Calculated properties

r2SCAN+rVV10 gives zinc and tin co-doped zinc blende GaN, 4.17 at.% Zn and 4.17 at.% Sn on the cation sublattice (0 GPa, Ga44Zn2Sn2N48 quasirandom supercell, single configuration) an effective number of nearest neighbors of N of 4.0 and an average bond length of N of 1.952 Å.
r2SCAN+rVV10 predicts that calcium and zirconium co-doped GaN, hexagonal BN-like polymorph with planarity enforced, 16.7% and 16.7% of cation sites respectively (in-plane cell vectors of the wurtzite phase's (0001) plane scaled by 0% biaxial strain, one special quasi-random Ga32Ca8Zr8N48 cell) has an effective number of nearest neighbors of N of 3.1 and an average bond length of N of 1.940 Å.
r2SCAN+rVV10 predicts that (Be, O)-codoped Al0.75Sc0.25N in the layered hexagonal structure (buckling fixed at zero, 8.33% cation and 8.33% anion substitution, respectively) (0 GPa, Al32Sc12Be4N44O4 quasirandom supercell, single configuration) has an effective number of nearest neighbors of N of 4.3, an average bond length of N of 1.965 Å, an effective number of nearest neighbors of O of 2.6 and an average bond length of O of 1.833 Å.